Calculated properties

Task: estimate the r²SCAN result for Nb [Fd-3m] (remark: doubtful: two programs disagree under PBEsol).
Answer: electron-phonon coupling parameter 0.444
As measured, Nb (Im-3m) has an electron–phonon coupling constant of 0.93 (tunnelling, proximity junction data).

Q: What does PBEsol give for MgZrGa₆ [P4/mmm]?
A: The minimum optical phonon frequency ω_min at the Γ point (imaginary modes negative) is 72.06 cm⁻¹, the phonon-induced electrical resistivity parallel to the basal plane at 300 K is 20.34 μΩ·cm, the ρc (phonon-limited, 300 K) is 19.60 μΩ·cm, the electron-phonon coupling parameter is 0.606 and the electronic mean free path at T = 300 K is 6.239 nm.

Task: estimate the PBEsol result for Zr₄B₂SnGe [P-6m2].
Answer: minimum optical phonon frequency ω_min at the Γ point (imaginary modes negative) 71.46 cm⁻¹

Task: estimate the PET-OMAD-S (machine-learned potential) result for Cd₂La₂Sb₂N [I4/mmm] (remark: without LO-TO splitting).
Answer: highest-frequency Γ mode without LO–TO splitting 418 cm⁻¹

Task: estimate the LDA result for Sc₂S₂Se [R-3m].
Answer: c13 13.40 GPa, c33 47.35 GPa, c44 9.45 GPa and ν (Hill average) 0.265

Q: What does r²SCAN give for Ag₃TiF₇ [R3m] (-2% [11-20] uniaxial strain)?
A: The V/N is 13.2 Å3/atom.

Task: estimate the r2SCAN+SOC result for AgAl₅ [Pmmm].
Answer: V/N 16.2 Å3/atom

Q: What does r²SCAN give for K₂Li₂PtO₄ [C2/m] (-0.5% [001] uniaxial strain) (remark: without LO-TO splitting)?
A: The highest-frequency Γ mode without LO–TO splitting is 717 cm⁻¹.

Q: What does HSE06 give for Cd₂Sn₃O₈ [C2/m] (remark: doubtful)?
A: The mh* (harmonic average over directions) is 1.698 m_e.

Q: What does PBEsol give for ScMnCo₄ [F-43m]?
A: The V/N is 12.4 Å3/atom.

Task: estimate the HISS result for BaCa [P4/mmm].
Answer: density of states within about 0.2 eV of the Fermi energy 1.405 states/eV per atom and average band velocity magnitude at EF 2.636 10⁵ m/s

Task: estimate the HSE06 result for Cs₂K₂Cd₄AsP₃ [Cm] (under 0.5 GPa).
Answer: unit-cell parameter a 22.82 Å, b-axis lattice constant 4.441 Å, c-axis lattice parameter 7.692 Å, mass per unit volume 4.350 g/cm^3, average nearest-neighbor distance ⟨dNN⟩ 2.931 Å and min. Cd–1NN distance 2.515 Å

Task: estimate the PBEsol result for TaNiSi [F-43m] (at 10 GPa).
Answer: minimum optical phonon frequency ω_min at the Γ point (imaginary modes negative) 260.4 cm⁻¹, electron-phonon coupling parameter 1.043 and electronic mean free path at T = 300 K 1.833 nm

Task: estimate the r²SCAN result for Cs2ThPbS4 [P2/m].
Answer: maximum zone-centre vibrational frequency of the computational cell 284.0 cm⁻¹

Task: estimate the PBEsol result for BaLaIr [P3m1].
Answer: formation enthalpy -0.33 eV per atom

Q: What does PET-MAD-S 1.6 (machine-learned potential) give for Pt₃CuAl₂ [P3m1] ((0001) biaxial strain, ε = +3.6%)?
A: The minimum optical phonon frequency ω_min at the Γ point (imaginary modes negative) is 43.93 cm⁻¹.

Q: What does WC give for MgLaCuP₂ [P3m1]?
A: The calculated direct gap Eg,dir is 1.154 eV.

Q: What does r²SCAN give for Pd3Cu [I4/mmm]?
A: The phonon-induced electrical resistivity parallel to the basal plane at 300 K is 12.73 μΩ·cm, the ρc (phonon-limited, 300 K) is 25.25 μΩ·cm, the electron-phonon coupling parameter is 0.407 and the electronic mean free path at T = 300 K is 10.40 nm.

Q: What does HSE06 give for BeCdSeTe [I212121]?
A: The calculated bandgap energy is 2.20 eV.

Task: estimate the PBEsol result for TiNbMoPt [F-43m].
Answer: bulk elastic modulus 224 GPa

Task: estimate the PBEsol result for hexagonal BaF₂.
Answer: formation enthalpy -3.79 eV per atom
Experimentally, BaF2 (Fm-3m) has a formation enthalpy of -4.1703 eV/atom (298 K).

Task: estimate the PET-OMat-S+D3(BJ) (machine-learned potential) result for In₃Ga₃Sb₅P [Cm].
Answer: longitudinal wave velocity of the polycrystalline aggregate 3.799 km/s, S-wave velocity of the polycrystalline material 2.067 km/s and elastic Debye temperature θD 220.4 K

Q: What does HSE06 give for GaN (+1.2% [1-100] uniaxial strain)?
A: The calculated direct gap Eg,dir is 3.119 eV.
As measured, unstrained GaN (wurtzite, P63mc) has a band gap of 3.4 eV (at Γ).

Q: What does HSE12s give for rhombohedral perovskite KNbO₃?
A: The calculated bandgap energy is 3.85 eV.